Within r²SCAN, interstitial H (charge +1) in amorphous InGaZnO_x (In/Ga/Zn molar ratio 1/1/2) (remark: not checked against measurements; a learned potential made the glass; with the core hole its sign may differ; some sites include a lasting rearrangement of the glass) is found to have a scatter (1σ) of the initial-state O 1s binding-energy shift among 34 sites, each averaged over the non-hydroxyl O within 4 Å of the defect, relative to the same atoms without it of 0.08 eV. Interstitial H (charge -1) in amorphous ternary oxide containing gallium and zinc in a mole ratio of 5 to 1 was studied in r²SCAN (remark: not checked against measurements; a learned potential made the glass; with the core hole its sign may differ; some sites include a lasting rearrangement of the glass; most sites probably have a lower form), where its initial-state O 1s ΔBE scatter (1σ) among 32 sites, each averaged over O within 4 Å of the defect, relative to the same atoms without the defect equals 0.11 eV.